[LAK with a full core hole on r²SCAN geometries] amorphous In-Zn-O with In:Zn = 5:1, O atom (neighbours In at 2.16 Å (which has 6 O), In at 2.16 Å (6 O), In at 2.18 Å (6 O)), melt-quench model no. 5, without defects, 1 eV smearing, energy calibration from the experimental ZnO peak position (remark: not checked against measurements; a learned potential made the glass): peak cross-section of the O K-edge absorption (1st of 2 peaks) = 0.92 Mb, peak cross-section of the O K-edge absorption (2nd of 2 peaks) = 0.71 Mb
[r²SCAN+rVV10] antipolar o-HfO2 (Pbca) with 12.5% of cation sites occupied by Y and 6.25% by W, stress-free, Hf26Y4W2O64 SQS supercell, one configuration (remark: not checked against measurements): energy relative to the polar Pca21 phase = -10.8 meV per formula unit